Q: What does binary-encounter-Bethe (BEB) theory on Hartree-Fock orbitals with an ωB97M-V threshold give for gaseous InCl2 (name: indium dichloride) (remark: not checked against measurements)?
A: The σ_ion (total, electron impact, 70 eV) is 10.1 Å², the σ_ion (total, electron impact, 100 eV) is 9.73 Å², the σ_ion (total, electron impact, 200 eV) is 7.75 Å², the σ_ion (total, electron impact, 500 eV) is 4.63 Å² and the σ_ion (total, electron impact, 1000 eV) is 2.84 Å².

Q: What does binary-encounter-Bethe (BEB) theory on Hartree-Fock orbitals with an ωB97M-V threshold give for gaseous SnCl(NH2)3 (name: triamidochlorotin) (remark: not checked against measurements)?
A: The σ_ion (total, electron impact, 70 eV) is 14.1 Å², the σ_ion (total, electron impact, 100 eV) is 13.7 Å², the σ_ion (total, electron impact, 200 eV) is 10.8 Å², the σ_ion (total, electron impact, 500 eV) is 6.32 Å² and the σ_ion (total, electron impact, 1000 eV) is 3.82 Å².

Q: What does binary-encounter-Bethe (BEB) theory on Hartree-Fock orbitals with an ωB97M-V threshold give for gaseous Ru(OH)3 (name: trihydroxoruthenium) (remark: not checked against measurements; Hartree-Fock's electronic state may differ from DFT's)?
A: The σ_ion (total, electron impact, 70 eV) is 9.59 Å², the σ_ion (total, electron impact, 100 eV) is 9.86 Å², the σ_ion (total, electron impact, 200 eV) is 8.53 Å², the σ_ion (total, electron impact, 500 eV) is 5.38 Å² and the σ_ion (total, electron impact, 1000 eV) is 3.36 Å².

Q: What does binary-encounter-Bethe (BEB) theory on Hartree-Fock orbitals with an ωB97M-V threshold give for gaseous Al(NCO) (name: (isocyanato)aluminium) (remark: not checked against measurements)?
A: The σ_ion (total, electron impact, 70 eV) is 7.19 Å², the σ_ion (total, electron impact, 100 eV) is 6.97 Å², the σ_ion (total, electron impact, 200 eV) is 5.56 Å², the σ_ion (total, electron impact, 500 eV) is 3.30 Å² and the σ_ion (total, electron impact, 1000 eV) is 2.01 Å².

Task: estimate the binary-encounter-Bethe (BEB) theory on Hartree-Fock orbitals with an ωB97M-V threshold result for gaseous SiMe2 (name: dimethylsilicon) (remark: not checked against measurements).
Answer: σ_ion (total, electron impact, 70 eV) 9.83 Å², σ_ion (total, electron impact, 100 eV) 9.25 Å², σ_ion (total, electron impact, 200 eV) 7.00 Å², σ_ion (total, electron impact, 500 eV) 3.96 Å² and σ_ion (total, electron impact, 1000 eV) 2.36 Å²